Computed values

Crystal	System	Method	Remark	Result
V-doped ZnO (P63mc, 1.39% of Zn sites substituted, 5.9×10²⁰ cm⁻³)	periodically doped with neutral impurities, r2SCAN cell parameters from before doping, excluding SOC	DFT (r2SCAN)	not checked against measurements	total magnetic moment per dopant 2.03 μ_B; spin magnetic moment at the V site 1.83 μ_B; mag. moment on the atoms bonded to V 0.02 μ_B
ZnO:Tl (P6₃mc) with [Tl] = 5.9×10²⁰ cm⁻³ (1.39% of Zn sites)	periodically doped with neutral impurities, r2SCAN cell parameters from before doping, excluding SOC	DFT (r2SCAN)	not checked against measurements; its carriers are neither clearly free nor bound	total magnetic moment per dopant 0.77 μ_B; spin magnetic moment at the Tl site 0.16 μ_B; mag. moment on the atoms bonded to Tl 0.32 μ_B
4H-SiC (P63mc) with Cd on 1.56% of the C sites (7.6×10²⁰ cm⁻³)	periodic array of neutral dopants, site beside 4 Si (hexagonal), at the undoped r2SCAN lattice, site symmetry 3m, no spin-orbit coupling	DFT (r2SCAN)	not checked against measurements	total magnetic moment per dopant 2 μ_B; spin magnetic moment at the Cd site 0.39 μ_B; mag. moment on the atoms bonded to Cd 0.43 μ_B
ZnSe:Ga (F-43m, [Ga] = 1.4×10²¹ cm⁻³, 6.25% of the Zn sublattice)	periodically doped with neutral impurities, r2SCAN cell parameters from before doping, excluding SOC	LAK on r2SCAN geometries	not checked against measurements; its carriers are neither clearly free nor bound	total magnetic moment per dopant 0.96 μ_B; spin magnetic moment at the Ga site 0.29 μ_B; mag. moment on the atoms bonded to Ga 0.34 μ_B
c-BN:Cd (F-43m) with Cd_B on 3.12% of B sites, 2.7×10²¹ cm⁻³	periodically doped with neutral impurities, r2SCAN cell parameters from before doping, excluding SOC	DFT (r2SCAN)	not checked against measurements	total magnetic moment per dopant 1 μ_B; spin magnetic moment at the Cd site 0.14 μ_B; mag. moment on the atoms bonded to Cd 0.46 μ_B
ZnO (P63mc) with Re on 2.78% of the Zn sites (1.2×10²¹ cm⁻³)	periodic array of neutral dopants, at the undoped r2SCAN lattice, site symmetry 1, no spin-orbit coupling	TASK on r2SCAN geometries	not checked against measurements; another form is close in energy, and other methods may prefer it	total magnetic moment per dopant 3 μ_B; spin magnetic moment at the Re site 2.51 μ_B; mag. moment on the atoms bonded to Re 0.18 μ_B
2H-MoS2 (P63/mmc) with 6.25% of the S atoms replaced by Sb (2.3×10²¹ cm⁻³)	neutral dopants periodically arranged in the layered bulk, cell fixed to the undoped r2SCAN+rVV10 one, spin-orbit interaction omitted	HSE06 on r2SCAN+rVV10 geometries	not checked against measurements; unreliable, as the coarse k-mesh may polarize the carriers falsely; its carriers just fill a band of the ordered array, and might be free in a random alloy	total magnetic moment per dopant 0.86 μ_B; spin magnetic moment at the Sb site 0.18 μ_B; mag. moment on the atoms bonded to Sb 0.27 μ_B
ZnTe:Ga (F-43m, N_Ga = 5.6×10²⁰ cm⁻³, 3.12% of Zn sites)	neutral dopants in a periodic supercell, lattice constants fixed at the undoped r2SCAN+rVV10 values, without SOC	TASK on r2SCAN geometries	not checked against measurements	total magnetic moment per dopant 1 μ_B; spin magnetic moment at the Ga site 0.32 μ_B; mag. moment on the atoms bonded to Ga 0.39 μ_B
Zn-doped 3C-SiC (F-43m) with 3.12% of the Si sites substituted (1.5×10²¹ cm⁻³)	periodically doped with neutral impurities, r2SCAN cell parameters from before doping, excluding SOC	DFT (r2SCAN)	not checked against measurements; its carriers are neither clearly free nor bound	total magnetic moment per dopant 2 μ_B; spin magnetic moment at the Zn site 0.17 μ_B; mag. moment on the atoms bonded to Zn 0.64 μ_B
Zn2SnO4 (P4122) with 12.5% of the Zn sites occupied by W (3.1×10²¹ cm⁻³)	neutral dopant in a periodic supercell, site coordinated by 6 O, undoped r2SCAN lattice parameters, site symmetry 2, without SOC	HSE06 on r2SCAN geometries	not checked against measurements; unreliable, as the coarse k-mesh may polarize the carriers falsely	total magnetic moment per dopant 2.98 μ_B; spin magnetic moment at the W site 2.33 μ_B; mag. moment on the atoms bonded to W 0.12 μ_B
4H polytype of SiC (P6₃mc) in which indium occupies 1.56% of the silicon sites (7.6×10²⁰ dopants per cm³)	ordered array of neutral impurities on hexagonal (h) sites, 4 nearest-neighbor C, pure host's r2SCAN lattice, local symmetry 3m, spin-orbit coupling neglected	TASK on r2SCAN geometries	not checked against measurements; another form is close in energy, and other methods may prefer it; its carriers are neither clearly free nor bound	total magnetic moment per dopant 0.17 μ_B; spin magnetic moment at the In site 0.01 μ_B; mag. moment on the atoms bonded to In 0.05 μ_B
α-phase Ga2O3 (R-3c) where Ta occupies 1.56% of the Ga sites, dopant density 6.5 × 10²⁰ cm⁻³	periodic array of neutral dopants, undoped r2SCAN lattice, site symmetry 1, no SOC	LAK on r2SCAN geometries	not checked against measurements; another form is close in energy, and other methods may prefer it	total magnetic moment per dopant 1.03 μ_B; spin magnetic moment at the Ta site 0.73 μ_B; mag. moment on the atoms bonded to Ta 0.03 μ_B
N-substituted 2H-MoSe2 (P63/mmc, 1% of Se replaced, N_N = 3.2×10²⁰ cm⁻³)	neutral dopants periodically arranged in the layered bulk, cell fixed to the undoped r2SCAN+rVV10 one, spin-orbit interaction omitted	TASK on r2SCAN+rVV10 geometries	not checked against measurements; its carriers are neither clearly free nor bound	total magnetic moment per dopant 0.85 μ_B; spin magnetic moment at the N site 0.15 μ_B; mag. moment on the atoms bonded to N 0.03 μ_B
GaAs (F-43m) with Pb on 6.25% of the Ga sites (1.4×10²¹ cm⁻³)	periodic array of neutral dopants, at the undoped r2SCAN lattice, no spin-orbit coupling	LAK on r2SCAN geometries	not checked against measurements; its carriers are neither clearly free nor bound	total magnetic moment per dopant 0.91 μ_B; spin magnetic moment at the Pb site 0.13 μ_B; mag. moment on the atoms bonded to Pb 0.38 μ_B
ZnO (P63mc) with Mn on 6.25% of the Zn sites (2.6×10²¹ cm⁻³)	periodic array of neutral dopants, at the undoped r2SCAN lattice, no spin-orbit coupling	DFT (r2SCAN)	not checked against measurements	total magnetic moment per dopant 5 μ_B; spin magnetic moment at the Mn site 4.42 μ_B; mag. moment on the atoms bonded to Mn 0.21 μ_B
3C-SiC (F-43m) with Tl on 3.12% of the C sites (1.5×10²¹ cm⁻³)	periodic array of neutral dopants, at the undoped r2SCAN lattice, no spin-orbit coupling	DFT (r2SCAN)	not checked against measurements	total magnetic moment per dopant 1.05 μ_B; spin magnetic moment at the Tl site 0.22 μ_B; mag. moment on the atoms bonded to Tl 0.19 μ_B